Calculated properties

Compound  Space group  System  expt.  Theory  Remark  Magnetization M [μB per atom]
Mg$_3$Co$_2$Ga  P4/mmm  -  -  DFT (r2SCAN)  doubtful: it relaxed to a cell whose proportions differ from the given one's by over 8%  0.5
FeIr$_3$  P4/mmm  -  -  PBEsol+SOC  -  0.0
Mn2GeSe4  Cmmm  on the lattice of Mn2SnSe4  -  HISS  -  0.0
HfFe$_4$Pd  F$\bar{4}$3m  -  -  TM  -  1.4
L21 MnPd$_2$In  -  -  -  r²SCAN+SOC  -  1.1
PdNi$_2$Ga  P4/mmm  under biaxial strain of +1.6% in the (110) plane, other dimensions fixed  -  HSEsol  -  0.3
BaEu$_4$Cd  P4/mmm  -  -  HISS  doubtful: it relaxed to a cell whose proportions differ from the given one's by over 8%  5.1
θ-manganese mononitride  I4/mmm  -  -  EV93  -  0.0
CoPtCu$_{10}$  C2/m  external pressure of 6 GPa  -  DFT-LDA  -  0.1
Mn$_2$SnS$_4$  Cmmm  under +0.75% shear between [010] and [100]  -  OFR2  -  0.0
Cu$_2$MnSiS$_3$Te  Cm  -  -  hybrid DFT (HSE06)  not the ground state  0.6
Heusler InAu2Ce  -  -  -  hybrid DFT (HSE06)  -  0.3
NbFePt$_2$  P4/mmm  -  -  hybrid DFT (HSE06)  -  0.5
MnNi3  R-3m  -  MnNi3 (Cu3Au type, Pm-3m): saturation moment per atom = 1.1 μB (0 K, ordered state)  DFT (PBEsol)  -  1.2
FeCo4Pd  P3m1  on the lattice of FeCo4Ni  -  LAK  -  1.7
CuAuMnGeSe$_4$  I$\bar{4}$  -  -  DFT (PBEsol)  -  0.6